First-principles data

Crystal; Space group; Case; Theory; Remark; Result
Cu2Al3; P-3m1; free-standing 0.78 nm thick (10-10) film, 7 atomic layers, both faces Al-terminated, 300 K, current along [1-210]; PBEsol on rescaled r²SCAN geometries; not checked against measurements; "conductance per unit width in the ballistic limit (Fermi energy shifted by -0.2 eV) 7.90 G₀/nm; conductance per unit width in the ballistic limit (Fermi energy shifted by -0.1 eV) 8.21 G₀/nm; conductance per unit width in the ballistic limit (Fermi energy shifted by +0.1 eV) 9.45 G₀/nm; conductance per unit width in the ballistic limit (Fermi energy shifted by +0.2 eV) 8.21 G₀/nm"
ditantalum silicide (Ta2Si); I4/mcm; freestanding (110) thin film (t = 1.16 nm), 11 atomic layers, both faces Ta-terminated and cut 0.75 Å above the next Si layer, 300 K, current along [001]; r2SCAN; not checked against measurements; "conductance per unit width in the ballistic limit (Fermi energy shifted by -0.2 eV) 9.23 G₀/nm; conductance per unit width in the ballistic limit (Fermi energy shifted by -0.1 eV) 9.90 G₀/nm; conductance per unit width in the ballistic limit (Fermi energy shifted by +0.1 eV) 9.73 G₀/nm; conductance per unit width in the ballistic limit (Fermi energy shifted by +0.2 eV) 9.51 G₀/nm"
hafnium nitride (HfN); Fm-3m; freestanding (100) thin film (t = 0.9 nm), 4 atomic layers, 300 K, current along [011]; r2SCAN; not checked against measurements; "conductance per unit width in the ballistic limit (Fermi energy shifted by -0.2 eV) 10.5 G₀/nm; conductance per unit width in the ballistic limit (Fermi energy shifted by -0.1 eV) 11.9 G₀/nm; conductance per unit width in the ballistic limit (Fermi energy shifted by +0.1 eV) 13.4 G₀/nm; conductance per unit width in the ballistic limit (Fermi energy shifted by +0.2 eV) 14.3 G₀/nm"
tungsten (W); Im-3m; freestanding (110) thin film (t = 1.12 nm), 5 atomic layers, with 7 Cl atoms/nm² adsorbed in an ordered layer on the top face, 300 K, current along [1-1-1]; PBEsol + non-self-consistent spin-orbit coupling on rescaled r²SCAN geometries; "not checked against measurements; the adsorbed atoms are so close that they probably repel and overlap"; "ballistic conductance per unit width 11.6 G₀/nm; ballistic electrical conductance divided by cross-section area 0.803 ×10¹⁵ S/m²; (G_bal/A)/(G_bal/A)_bulk 0.924; electrical conductivity normalized to the bulk value for the same constant relaxation time 0.612; G_bal/G_bal,clean along the same crystal direction 0.716"
titanium disilicide (TiSi2); Fddd; freestanding (001) thin film (t = 2.98 nm), with a the shortest axis and c the longest, 14 atomic layers, with 5.1 F atoms/nm² adsorbed in an ordered layer on the top face, 300 K, current along [100]; r2SCAN; not checked against measurements; "conductance per unit width in the ballistic limit (Fermi energy shifted by -0.2 eV) 23.5 G₀/nm; conductance per unit width in the ballistic limit (Fermi energy shifted by -0.1 eV) 22.3 G₀/nm; conductance per unit width in the ballistic limit (Fermi energy shifted by +0.1 eV) 19.1 G₀/nm; conductance per unit width in the ballistic limit (Fermi energy shifted by +0.2 eV) 19.0 G₀/nm"
niobium disilicide (NbSi2); P6_222; freestanding (10-11) thin film (t = 0.78 nm), 20 atomic layers, both faces Si-terminated and cut 0.67 Å above the next Si layer, 300 K, current along [11-2-3]; RPBE on rescaled r²SCAN geometries; "not checked against measurements; partly reconstructed from the ideal cut"; "ballistic conductance per unit width 1.74 G₀/nm; ballistic electrical conductance divided by cross-section area 0.171 ×10¹⁵ S/m²; (G_bal/A)/(G_bal/A)_bulk 0.466; electrical conductivity normalized to the bulk value for the same constant relaxation time 0.202"
tungsten disilicide (WSi2); I4/mmm; freestanding (110) thin film (t = 1.14 nm), 5 atomic layers, with 5.6 H atoms/nm² adsorbed in an ordered layer on the top face, 300 K, current along [1-10]; PBEsol on rescaled r²SCAN geometries; not checked against measurements; "conductance per unit width in the ballistic limit (Fermi energy shifted by -0.2 eV) 7.43 G₀/nm; conductance per unit width in the ballistic limit (Fermi energy shifted by -0.1 eV) 6.62 G₀/nm; conductance per unit width in the ballistic limit (Fermi energy shifted by +0.1 eV) 6.94 G₀/nm; conductance per unit width in the ballistic limit (Fermi energy shifted by +0.2 eV) 6.75 G₀/nm"
Ru2Al3; I4/mmm; freestanding (110) thin film (t = 0.87 nm), 4 atomic layers, 300 K, current along [1-10]; PBEsol + non-self-consistent spin-orbit coupling on rescaled r²SCAN geometries; not checked against measurements; "conductance per unit width in the ballistic limit (Fermi energy shifted by -0.2 eV) 7.56 G₀/nm; conductance per unit width in the ballistic limit (Fermi energy shifted by -0.1 eV) 6.61 G₀/nm; conductance per unit width in the ballistic limit (Fermi energy shifted by +0.1 eV) 4.99 G₀/nm; conductance per unit width in the ballistic limit (Fermi energy shifted by +0.2 eV) 4.55 G₀/nm"
OsAl; Pm-3m; free-standing 2.97 nm thick (110) film, 14 atomic layers, 300 K, current along [001]; RPBE on rescaled r²SCAN geometries; not checked against measurements; "conductance per unit width in the ballistic limit (Fermi energy shifted by -0.2 eV) 44.9 G₀/nm; conductance per unit width in the ballistic limit (Fermi energy shifted by -0.1 eV) 44.3 G₀/nm; conductance per unit width in the ballistic limit (Fermi energy shifted by +0.1 eV) 42.7 G₀/nm; conductance per unit width in the ballistic limit (Fermi energy shifted by +0.2 eV) 38.1 G₀/nm"
TaC; Fm-3m; free-standing 1.34 nm thick (100) film, 6 atomic layers, 300 K, current along [011]; PBEsol + non-self-consistent spin-orbit coupling on rescaled r²SCAN geometries; not checked against measurements; "conductance per unit width in the ballistic limit (Fermi energy shifted by -0.2 eV) 15.2 G₀/nm; conductance per unit width in the ballistic limit (Fermi energy shifted by -0.1 eV) 15.9 G₀/nm; conductance per unit width in the ballistic limit (Fermi energy shifted by +0.1 eV) 16.6 G₀/nm; conductance per unit width in the ballistic limit (Fermi energy shifted by +0.2 eV) 17.7 G₀/nm"
niobium phosphide (NbP); I4_1md; freestanding (112) thin film (t = 0.66 nm), 6 atomic layers, unlike faces with the top one Nb-terminated, with 3.4 F atoms/nm² adsorbed in an ordered layer on the top face, 300 K, current along [1-10]; RPBE on rescaled r²SCAN geometries; "not checked against measurements; functionals differ widely on its moments"; "ballistic conductance per unit width 2.80 G₀/nm; ballistic electrical conductance divided by cross-section area 0.329 ×10¹⁵ S/m²; (G_bal/A)/(G_bal/A)_bulk 4.80; electrical conductivity normalized to the bulk value for the same constant relaxation time 1.84; majority-spin fraction of the ballistic conductance 58 %; G_bal/G_bal,clean along the same crystal direction 0.804"
Al2Sc; Fd-3m; freestanding (110) thin film (t = 0.36 nm), 3 atomic layers, both faces Al-terminated, 300 K, current along [001]; RPBE on rescaled r²SCAN geometries; not checked against measurements; "conductance per unit width in the ballistic limit (Fermi energy shifted by -0.2 eV) 2.97 G₀/nm; conductance per unit width in the ballistic limit (Fermi energy shifted by -0.1 eV) 2.85 G₀/nm; conductance per unit width in the ballistic limit (Fermi energy shifted by +0.1 eV) 2.67 G₀/nm; conductance per unit width in the ballistic limit (Fermi energy shifted by +0.2 eV) 2.75 G₀/nm"
copper (Cu); Fm-3m; freestanding (100) thin film (t = 1.07 nm), 6 atomic layers, with 7.8 N atoms/nm² adsorbed in an ordered layer on the top face, 300 K, current along [011]; RPBE on rescaled r²SCAN geometries; not checked against measurements; "conductance per unit width in the ballistic limit (Fermi energy shifted by -0.2 eV) 9.11 G₀/nm; conductance per unit width in the ballistic limit (Fermi energy shifted by -0.1 eV) 9.01 G₀/nm; conductance per unit width in the ballistic limit (Fermi energy shifted by +0.1 eV) 9.90 G₀/nm; conductance per unit width in the ballistic limit (Fermi energy shifted by +0.2 eV) 10.6 G₀/nm"
TaAs; I41md; free-standing 1.17 nm thick (001) film, 8 atomic layers, unlike faces with the top one Ta-terminated, with 8.4 F atoms/nm² adsorbed in an ordered layer on the top face, 300 K, current along the more conductive in-plane <100> axis; PBEsol on rescaled r²SCAN geometries; not checked against measurements; "conductance per unit width in the ballistic limit (Fermi energy shifted by -0.2 eV) 6.66 G₀/nm; conductance per unit width in the ballistic limit (Fermi energy shifted by -0.1 eV) 6.94 G₀/nm; conductance per unit width in the ballistic limit (Fermi energy shifted by +0.1 eV) 5.06 G₀/nm; conductance per unit width in the ballistic limit (Fermi energy shifted by +0.2 eV) 4.29 G₀/nm"
rhodium silicide (RhSi); Pnma; freestanding (010) thin film (t = 0.46 nm), 3 atomic layers, 300 K, current along [001]; PBEsol + non-self-consistent spin-orbit coupling on rescaled r²SCAN geometries; "not checked against measurements; functionals differ widely on its moments; run without spin, though it may be magnetic"; "ballistic conductance per unit width 2.69 G₀/nm; ballistic electrical conductance divided by cross-section area 0.451 ×10¹⁵ S/m²; (G_bal/A)/(G_bal/A)_bulk 1.91; electrical conductivity normalized to the bulk value for the same constant relaxation time 1.35"
OsSi; Pm-3m; free-standing 3.09 nm thick (100) film, 21 atomic layers, both faces Si-terminated, 300 K, current along [011]; RPBE on rescaled r²SCAN geometries; "not checked against measurements; functionals differ widely on its moments"; "conductance per unit width in the ballistic limit (Fermi energy shifted by -0.2 eV) 21.5 G₀/nm; conductance per unit width in the ballistic limit (Fermi energy shifted by -0.1 eV) 20.8 G₀/nm; conductance per unit width in the ballistic limit (Fermi energy shifted by +0.1 eV) 18.9 G₀/nm; conductance per unit width in the ballistic limit (Fermi energy shifted by +0.2 eV) 18.3 G₀/nm"
niobium (Nb); Im-3m; freestanding (110) thin film (t = 0.7 nm), 3 atomic layers, with 6.4 F atoms/nm² adsorbed in an ordered layer on the top face, 300 K, current along [1-1-1]; RPBE on rescaled r²SCAN geometries; not checked against measurements; "conductance per unit width in the ballistic limit (Fermi energy shifted by -0.2 eV) 9.53 G₀/nm; conductance per unit width in the ballistic limit (Fermi energy shifted by -0.1 eV) 9.30 G₀/nm; conductance per unit width in the ballistic limit (Fermi energy shifted by +0.1 eV) 9.47 G₀/nm; conductance per unit width in the ballistic limit (Fermi energy shifted by +0.2 eV) 9.85 G₀/nm"
osmium (Os); P6_3/mmc; freestanding (0001) thin film (t = 0.65 nm), 3 atomic layers, with 7.7 N atoms/nm² adsorbed in an ordered layer on the top face, 300 K, current along [1-100]; r2SCAN; not checked against measurements; "conductance per unit width in the ballistic limit (Fermi energy shifted by -0.2 eV) 9.21 G₀/nm; conductance per unit width in the ballistic limit (Fermi energy shifted by -0.1 eV) 10.3 G₀/nm; conductance per unit width in the ballistic limit (Fermi energy shifted by +0.1 eV) 10.4 G₀/nm; conductance per unit width in the ballistic limit (Fermi energy shifted by +0.2 eV) 9.67 G₀/nm"
scandium trialuminide (Al3Sc); Pm-3m; freestanding (110) thin film (t = 1.3 nm), 9 atomic layers, both faces Al-terminated, with 4.2 F atoms/nm² adsorbed in an ordered layer on the top face, 300 K, current along [1-10]; r2SCAN; not checked against measurements; "conductance per unit width in the ballistic limit (Fermi energy shifted by -0.2 eV) 7.72 G₀/nm; conductance per unit width in the ballistic limit (Fermi energy shifted by -0.1 eV) 7.81 G₀/nm; conductance per unit width in the ballistic limit (Fermi energy shifted by +0.1 eV) 7.23 G₀/nm; conductance per unit width in the ballistic limit (Fermi energy shifted by +0.2 eV) 6.85 G₀/nm"
cobalt (Co); P6_3/mmc; freestanding (0001) thin film (t = 1.19 nm), 6 atomic layers, with 9.6 F atoms/nm² adsorbed in an ordered layer on the top face, 300 K, current along [1-100]; r²SCAN on rescaled PBEsol geometries; not checked against measurements; "conductance per unit width in the ballistic limit (Fermi energy shifted by -0.2 eV) 13.6 G₀/nm; conductance per unit width in the ballistic limit (Fermi energy shifted by -0.1 eV) 13.4 G₀/nm; conductance per unit width in the ballistic limit (Fermi energy shifted by +0.1 eV) 14.8 G₀/nm; conductance per unit width in the ballistic limit (Fermi energy shifted by +0.2 eV) 15.9 G₀/nm"
ditungsten nitride (W2N); I4_1/amd; freestanding (001) thin film (t = 0.79 nm), 12 atomic layers, both faces W-terminated and cut 0.14 Å above the next N layer, 300 K, current along the more conductive in-plane <100> axis; r2SCAN; not checked against measurements; "ballistic conductance per unit width 7.92 G₀/nm; ballistic electrical conductance divided by cross-section area 0.781 ×10¹⁵ S/m²; (G_bal/A)/(G_bal/A)_bulk 0.888; electrical conductivity normalized to the bulk value for the same constant relaxation time 1.00"
purple plague (AuAl2); Fm-3m; freestanding (111) thin film (t = 1.04 nm), 9 atomic layers, both faces Al-terminated and cut 0.87 Å above the next Au layer, 300 K, current along [1-21]; RPBE on rescaled r²SCAN geometries; not checked against measurements; "ballistic conductance per unit width 9.38 G₀/nm; ballistic electrical conductance divided by cross-section area 0.689 ×10¹⁵ S/m²; (G_bal/A)/(G_bal/A)_bulk 0.947; electrical conductivity normalized to the bulk value for the same constant relaxation time 0.638"
MoSi2; I4/mmm; free-standing 2.94 nm thick (110) film, 13 atomic layers, with 5.6 F atoms/nm² adsorbed in an ordered layer on the top face, 300 K, current along [1-10]; r2SCAN; not checked against measurements; "conductance per unit width in the ballistic limit (Fermi energy shifted by -0.2 eV) 8.66 G₀/nm; conductance per unit width in the ballistic limit (Fermi energy shifted by -0.1 eV) 6.98 G₀/nm; conductance per unit width in the ballistic limit (Fermi energy shifted by +0.1 eV) 8.59 G₀/nm; conductance per unit width in the ballistic limit (Fermi energy shifted by +0.2 eV) 8.29 G₀/nm"
Al3Hf; I4/mmm; freestanding (112) thin film (t = 0.7 nm), D022 structure, 3 atomic layers, 300 K, current along [11-1]; PBEsol on rescaled r²SCAN geometries; not checked against measurements; "ballistic conductance per unit width 4.15 G₀/nm; ballistic electrical conductance divided by cross-section area 0.456 ×10¹⁵ S/m²; (G_bal/A)/(G_bal/A)_bulk 0.941; electrical conductivity normalized to the bulk value for the same constant relaxation time 0.516"
copper dialuminide (CuAl2); I4/mcm; freestanding (100) thin film (t = 1.1 nm), 11 atomic layers, both faces Al-terminated and cut 1.09 Å above the next Al layer, with 3.5 O atoms/nm² adsorbed in an ordered layer on the top face, 300 K, current along [010]; r2SCAN; "not checked against measurements; partly reconstructed from the ideal cut"; "ballistic conductance per unit width 6.60 G₀/nm; ballistic electrical conductance divided by cross-section area 0.465 ×10¹⁵ S/m²; (G_bal/A)/(G_bal/A)_bulk 0.501; electrical conductivity normalized to the bulk value for the same constant relaxation time 0.342; G_bal/G_bal,clean along the same crystal direction 0.567"
Mo; Im-3m; free-standing 1.18 nm thick (111) film, 13 atomic layers, with 5.8 F atoms/nm² adsorbed in an ordered layer on the top face, 300 K, current along [1-21]; r2SCAN; not checked against measurements; "ballistic conductance per unit width 6.63 G₀/nm; ballistic electrical conductance divided by cross-section area 0.434 ×10¹⁵ S/m²; (G_bal/A)/(G_bal/A)_bulk 0.364; electrical conductivity normalized to the bulk value for the same constant relaxation time 0.123; G_bal/G_bal,clean along the same crystal direction 0.888"
tantalum nitride (TaN); P-6m2; freestanding (0001) thin film (t = 1.3 nm), 9 atomic layers, both faces Ta-terminated, with 6.7 N atoms/nm² adsorbed in an ordered layer on the top face, 300 K, current along [11-20]; r2SCAN; "not checked against measurements; a slightly lower magnetic state may exist"; "conductance per unit width in the ballistic limit (Fermi energy shifted by -0.2 eV) 8.44 G₀/nm; conductance per unit width in the ballistic limit (Fermi energy shifted by -0.1 eV) 8.22 G₀/nm; conductance per unit width in the ballistic limit (Fermi energy shifted by +0.1 eV) 6.84 G₀/nm; conductance per unit width in the ballistic limit (Fermi energy shifted by +0.2 eV) 6.31 G₀/nm"
hafnium disilicide (HfSi2); Cmcm; freestanding (110) thin film (t = 1.18 nm), 20 atomic layers, both faces Si-terminated and cut 0.38 Å above the next Si layer, 300 K, current along [001]; r2SCAN; not checked against measurements; "conductance per unit width in the ballistic limit (Fermi energy shifted by -0.2 eV) 5.01 G₀/nm; conductance per unit width in the ballistic limit (Fermi energy shifted by -0.1 eV) 4.31 G₀/nm; conductance per unit width in the ballistic limit (Fermi energy shifted by +0.1 eV) 4.99 G₀/nm; conductance per unit width in the ballistic limit (Fermi energy shifted by +0.2 eV) 4.63 G₀/nm"
dimolybdenum nitride (Mo2N); I4_1/amd; freestanding (101) thin film (t = 1.12 nm), 18 atomic layers, both faces Mo-terminated and cut 0.94 Å above the next Mo/N layer, 300 K, current along [010]; PBEsol + non-self-consistent spin-orbit coupling on rescaled r²SCAN geometries; not checked against measurements; "conductance per unit width in the ballistic limit (Fermi energy shifted by -0.2 eV) 6.18 G₀/nm; conductance per unit width in the ballistic limit (Fermi energy shifted by -0.1 eV) 5.87 G₀/nm; conductance per unit width in the ballistic limit (Fermi energy shifted by +0.1 eV) 5.94 G₀/nm; conductance per unit width in the ballistic limit (Fermi energy shifted by +0.2 eV) 5.84 G₀/nm"
ditantalum nitride (Ta2N); P-3m1; freestanding (10-10) thin film (t = 0.71 nm), 8 atomic layers, both faces Ta-terminated and cut 0.89 Å above the next Ta layer, 300 K, current along [0001]; RPBE on rescaled r²SCAN geometries; "not checked against measurements; functionals differ widely on its moments"; "ballistic conductance per unit width 7.06 G₀/nm; ballistic electrical conductance divided by cross-section area 0.764 ×10¹⁵ S/m²; (G_bal/A)/(G_bal/A)_bulk 0.855; electrical conductivity normalized to the bulk value for the same constant relaxation time 0.401"
diplatinum silicide (Pt2Si); I4/mmm; freestanding (101) thin film (t = 0.33 nm), 3 atomic layers, both faces Pt-terminated and cut 0.82 Å above the next Si layer, 300 K, current along [010]; PBEsol + non-self-consistent spin-orbit coupling on rescaled r²SCAN geometries; not checked against measurements; "ballistic conductance per unit width 3.56 G₀/nm; ballistic electrical conductance divided by cross-section area 0.842 ×10¹⁵ S/m²; (G_bal/A)/(G_bal/A)_bulk 1.75; electrical conductivity normalized to the bulk value for the same constant relaxation time 1.23"
titanium nitride (TiN); Fm-3m; freestanding (100) thin film (t = 1.06 nm), 5 atomic layers, with 5.6 O atoms/nm² adsorbed in an ordered layer on the top face, 300 K, current along [011]; RPBE on rescaled r²SCAN geometries; "not checked against measurements; partly reconstructed from the ideal cut"; "ballistic conductance per unit width 12.9 G₀/nm; ballistic electrical conductance divided by cross-section area 0.933 ×10¹⁵ S/m²; (G_bal/A)/(G_bal/A)_bulk 0.759; electrical conductivity normalized to the bulk value for the same constant relaxation time 0.643; G_bal/G_bal,clean along the same crystal direction 0.740"